{"compound": "Si(111) with a single hydrogen atom chemisorbed on each first-layer silicon atom", "system": "etch step (*Si)2SiBr2 + HBr(g) → (*Si)SiBr3 + *SiH (HBr breaking the Si-Si back bond; once the site has reacted with 1 HBr), 1.15 nm² cell", "method": "r²SCAN+rVV10", "remark": "not checked against measurements; other bonds change too", "reaction energy (from the separated reactants to the product) [eV]": 1.27}
{"compound": "dissociation of adsorbed H₂O into adsorbed OH and H on F-precovered Rh(111) (11.9 F atoms per nm²)", "system": "1.01 nm² cell", "method": "RPBE//rev-vdW-DF2", "remark": "not checked against measurements", "reaction energy (each species adsorbed separately) [eV]": 2.12}
{"compound": "otherwise bare Ge(001)-(2×1)", "system": "reaction SiCl3* → SiCl2* + Cl* (decomposition of an adsorbed fragment; the group's Cl moves to a surface Ge atom that is two bonds from its site, and its Si atom bonds to a surface Ge atom that is two bonds from its site) at the two atoms of one dimer (Ge-SiCl3 and Ge-Cl), 2.56 nm² cell", "method": "r²SCAN+rVV10", "remark": "not checked against measurements", "reaction energy (to the product, at the best site found) [eV]": 0.02}
{"compound": "reaction Hf(CpH)* → Hf* + CpH* on Hf/N-terminated HfN(100)", "method": "rev-vdW-DF2", "remark": "this method puts whole depositions too far uphill", "reaction energy (each species adsorbed separately) [eV]": 1.07}
{"compound": "dissociation of adsorbed COH into adsorbed CO and H on Ir(100)", "method": "optB88-vdW//rev-vdW-DF2", "remark": "not checked against measurements", "reaction energy (each species adsorbed separately) [eV]": -0.96}
{"compound": "amorphous GeS2", "system": "reaction S-S + CH3OH → S-OCH3 + H-S of one molecule with one S-S bond, at one 2.06 Å bond picked for a low product, with the attacked S bonded to 1 S and 1 Ge, and the leaving S to 1 S and 1 Ge at an angle of 95° to the bond", "method": "r²SCAN+rVV10", "remark": "this method missed its lab check on reaction energies; a learned potential made the glass", "reaction energy (from the free gas and the empty glass, negative if favourable) [eV]": 0.47}
{"compound": "dissociation of adsorbed CHOH into adsorbed CH and OH on the Al-terminated (110) surface of D0₂₃ ZrAl₃", "method": "optB88-vdW//rev-vdW-DF2", "remark": "not checked against measurements", "reaction energy (each species adsorbed separately) [eV]": -2.29}
{"compound": "the reaction Si(CH3)2(CHCH2)* → Si(CH3)(CHCH2)* + CH3* on Al/Cu-terminated θ-CuAl2(101)", "method": "rev-vdW-DF2", "remark": "not checked against measurements; the surface itself rearranges", "reaction energy (each species adsorbed separately) [eV]": 0.37}
{"compound": "Al(CH₃)₂I(ads) → Al(CH₃)₂(ads) + I(ads) on Al/Cu-terminated η2-CuAl(001) in the b < c < a axis setting", "method": "RPBE//rev-vdW-DF2", "remark": "this method puts whole depositions too far uphill", "reaction energy (each species adsorbed separately) [eV]": 0.06}
{"compound": "reaction AlH(CH3)2* → AlH(CH3)* + CH3* on Al-terminated RuAl(100) precovered with 2.5 (EtCp) per nm²", "system": "1.61 nm² cell", "method": "optB88-vdW//rev-vdW-DF2", "remark": "this method puts whole depositions too far uphill; the layer rearranges into a higher form than its reference, and a lower one may exist; the search may have missed a lower arrangement of the layer", "reaction energy (each species adsorbed separately) [eV]": 0.21}
{"compound": "the reaction AlH(CH3)2* → AlH(CH3)* + CH3* on Al-terminated NiAl(100)", "method": "r²SCAN+rVV10//rev-vdW-DF2", "remark": "this method puts whole depositions too far uphill", "reaction energy (each species adsorbed separately) [eV]": -0.63}
{"compound": "elementary step CH₃OH* → CH₂OH* + H* on EtCp-covered Ru(10-15) (1.8 EtCp nm⁻²)", "system": "1.69 nm² cell", "method": "r²SCAN+rVV10//rev-vdW-DF2", "remark": "not checked against measurements", "reaction energy (each species adsorbed separately) [eV]": -0.53}
{"compound": "HfO₂(-111) (monoclinic, chlorinated surface, 9.2 Cl/nm²)", "system": "ligand transfer Cl* + Hhfac → hfac* + HCl, which hands hfac to a top Hf atom (originally bonded to 4 O and 3 Cl), 1.31 nm² cell", "method": "ωB97M-V//r²SCAN+rVV10", "remark": "not checked against measurements; a far lower form of the product probably exists; includes the strain of a crowded layer", "reaction energy (from the separated reactants to the separated products) [eV]": 0.31, "reaction energy (from the separated reactants to the adsorbed products, before desorption) [eV]": 0.09, "desorption energy of the gaseous product [eV]": 0.22}
{"compound": "OH* + * → H* + O* on Co/Si-terminated CoSi₂(110), with * a surface site", "method": "r²SCAN+rVV10//rev-vdW-DF2", "remark": "not checked against measurements", "reaction energy (each species adsorbed separately) [eV]": -0.66}
{"compound": "decomposition of adsorbed Mo(cyclo[CCHCHCHCHCH])(C₆H₆) to adsorbed Mo(C₆H₆) and adsorbed cyclo[CCHCHCHCHCH] on the silicon-terminated (110) surface of Mo₅Si₃", "method": "r²SCAN+rVV10//rev-vdW-DF2", "remark": "this method puts whole depositions too far uphill", "reaction energy (each species adsorbed separately) [eV]": -0.64}
{"compound": "reaction Si2H6* → 2 SiH3* on Ni/Si-terminated NiSi(010) (axes b < a < c)", "method": "rev-vdW-DF2", "remark": "not checked against measurements; an adsorbate has partly split; a pose with a barely broken bond is lower", "reaction energy (each species adsorbed separately) [eV]": -0.31}
{"compound": "adsorbate-free α-quartz SiO₂(0001) terminated by siloxane bridges", "system": "etch step (*O)4Si + H2O(g) → (*O)3Si(OH) + *OH (H2O breaking the Si-O back bond), 1.44 nm² cell", "method": "r²SCAN+rVV10", "remark": "not checked against measurements", "reaction energy (from the separated reactants to the product, at the best site found) [eV]": -0.70}
{"compound": "surface step AlI₂* + NiCl₂* → AlClI₂* + NiCl* on the aluminum-terminated (10-11) face of Ni₂Al₃", "method": "r²SCAN+rVV10//rev-vdW-DF2", "remark": "this method puts whole depositions too far uphill", "reaction energy (each species adsorbed separately) [eV]": -0.32}
{"compound": "SiCl₃OCH(CH₃)₂* → CH₃CH(CH₃)O* + SiCl₃* on Si/Ti-terminated Ti₅Si₃(0001)", "method": "rev-vdW-DF2", "remark": "not checked against measurements; the program warned about an electronic state", "reaction energy (each species adsorbed separately) [eV]": -2.02}
{"compound": "Ta₂O₅ with an amorphous structure", "system": "reaction Ta-O + HCl → Ta-Cl + H-O of one molecule with one Ta-O bond, at one 2.01 Å bond picked for a low transition state, with the attacked Ta bonded to 5 O, and the leaving O to 3 Ta at angles of 100° and 141° to the bond", "method": "rev-vdW-DF2 on r²SCAN+rVV10 geometries", "remark": "the same calculation in r2SCAN+rVV10 missed its lab check on reaction energies; a learned potential made the glass; the search is unsure in glasses with a metal; the attacked bond doesn't fully break", "reaction energy (from the free gas and the empty glass, negative if favourable) [eV]": 0.23}
{"compound": "LaAlO₃ with an amorphous structure", "system": "reaction Al-O + HCl → Al-Cl + H-O of one molecule with one Al-O bond, at one 1.74 Å bond picked for a low transition state, with the attacked Al bonded to 4 O, and the leaving O to 2 Al and 1 La at angles of 114° and 139° to the bond", "method": "rev-vdW-DF2 on r²SCAN+rVV10 geometries", "remark": "the same calculation in r2SCAN+rVV10 missed its lab check on reaction energies; a learned potential made the glass; other bonds change too; the search is unsure in glasses with a metal; the molecule falls apart with no barrier; the attacked bond doesn't fully break", "reaction energy (from the free gas and the empty glass, negative if favourable) [eV]": -0.62}
{"compound": "the reaction CH3CHCH2* → CH3CHCH* + H* on Sc/Si-terminated ScSi(010) (axes c < a < b)", "method": "r²SCAN+rVV10//rev-vdW-DF2", "remark": "not checked against measurements", "reaction energy (each species adsorbed separately) [eV]": -0.01}
{"compound": "WO₃ with an amorphous structure", "system": "reaction W-O + HBr → W-Br + H-O of one molecule with one W-O bond, at one 2.02 Å bond picked for a low transition state, with the attacked W bonded to 5 O, and the leaving O to 2 W at an angle of 145° to the bond", "method": "r²SCAN on r²SCAN+rVV10 geometries", "remark": "the same calculation in r2SCAN+rVV10 missed its lab check on reaction energies; a learned potential made the glass; other bonds change too; its cells are open ones, with large voids; the search is unsure in glasses with a metal; the molecule splits at another bond first; the attacked bond doesn't fully break", "reaction energy (from the free gas and the empty glass, negative if favourable) [eV]": -0.54}
{"compound": "SiH₂I₂* dissociation into SiH₂I* and I* on Si-terminated NbSi₂(10-12) with 6.5 preadsorbed Br atoms per nm²", "system": "1.53 nm² cell", "method": "RPBE//rev-vdW-DF2", "remark": "not checked against measurements; the surface itself rearranges; the layer rearranges into a higher form than its reference, and a lower one may exist", "reaction energy (each species adsorbed separately) [eV]": 1.21}